Calculated properties

In4AuCu (No. 97) by AM05 → density of states within about 0.2 eV of the Fermi level 0.379 states/eV per atom
Ag2TeS (No. 36) by DFT-PBEsol → density of states within about 0.2 eV of the Fermi level 0.161 states/eV per atom, shear modulus (Hill average) 12.14 GPa, Young's modulus (Hill average) 34.00 GPa, Poisson's ratio (Hill average) 0.400, longitudinal speed of sound in a polycrystal 3.319 km/s, transverse speed of sound in a polycrystal 1.356 km/s
Sc2MgSi2 (No. 127) by DFT-HSE06 (remark: doubtful) → density of states within about 0.2 eV of the Fermi level 0.242 states/eV per atom
LaNiRuSn2 (No. 119) by BLYP → density of states within about 0.2 eV of the Fermi level 0.857 states/eV per atom
Ba2Au3Pb (No. 25), with the lattice vectors of Ba2Au3Ge by BEEF-vdW → density of states within about 0.2 eV of the Fermi level 0.569 states/eV per atom
PtCu2Al (I-4m2) by DFT-r2SCAN → density of states within about 0.2 eV of the Fermi level 0.325 states/eV per atom, mean Fermi velocity 8.287 10⁵ m/s, shear modulus (Hill average) 55.44 GPa, Young's modulus (Hill average) 151.1 GPa, elastic constant C11 225.5 GPa, elastic constant C12 149.1 GPa
LaSnO (P4/nmm) by DFT-r2SCAN → density of states within about 0.2 eV of the Fermi level 0.227 states/eV per atom, Drude plasma energy (mean over directions) 4.435 eV, Drude plasma energy (in the basal plane) 5.370 eV, Drude plasma energy (along c) 1.149 eV, resistivity times mean free path, ρλ (mean over directions) 25.39 10⁻¹⁶ Ω m², resistivity times mean free path, ρλ (in the basal plane) 17.96 10⁻¹⁶ Ω m²
B2 IrAl, +2.25% (110) biaxial strain by DFT-PBEsol → density of states within about 0.2 eV of the Fermi level 0.321 states/eV per atom, mean Fermi velocity 3.516 10⁵ m/s, energy relative to the unstrained cell 17.07 meV/atom, mean in-plane stress, positive in tension 8.540 GPa
Mn4Pt3Ni (P4/mmm) by DFT-r2SCAN → density of states within about 0.2 eV of the Fermi level 0.245 states/eV per atom, spin polarisation near the Fermi level 0.57 %, largest spin moment on one atom 4.161 μB
CaScS2 (No. 194), with the lattice vectors of CaYS2 by MS2 → density of states within about 0.2 eV of the Fermi level 0.487 states/eV per atom
pentacopper silicide (No. 189) by DFT-r2SCAN → density of states within about 0.2 eV of the Fermi level 0.302 states/eV per atom
TiRhPtIn (No. 119) by DFT-PBEsol → density of states within about 0.2 eV of the Fermi level 0.519 states/eV per atom, mean Fermi velocity 2.303 10⁵ m/s, shear modulus (Hill average) 73.56 GPa, Young's modulus (Hill average) 196.6 GPa, elastic constant C11 244.5 GPa, elastic constant C12 182.0 GPa
TiRh2Zn (P4/mmm) by DFT-PBEsol → density of states within about 0.2 eV of the Fermi level 0.296 states/eV per atom, mean Fermi velocity 2.614 10⁵ m/s, shear modulus (Hill average) 78.57 GPa, Young's modulus (Hill average) 209.5 GPa, elastic constant C11 283.6 GPa, elastic constant C12 207.1 GPa
PtNi5 (No. 65), with the lattice vectors of CoNi5 by DFT-r2SCAN → density of states within about 0.2 eV of the Fermi level 1.181 states/eV per atom, spin polarisation near the Fermi level -73.72 %, largest spin moment on one atom 0.802 μB
PtRu3 (No. 221) by DFT-HSE06 → density of states within about 0.2 eV of the Fermi level 0.741 states/eV per atom, mean Fermi velocity 7.538 10⁵ m/s
SrY2P (R-3m) by DFT-PBEsol → density of states within about 0.2 eV of the Fermi level 1.023 states/eV per atom, mean Fermi velocity 2.352 10⁵ m/s, shear modulus (Hill average) 15.29 GPa, Young's modulus (Hill average) 39.63 GPa, elastic constant C11 67.79 GPa, elastic constant C12 12.76 GPa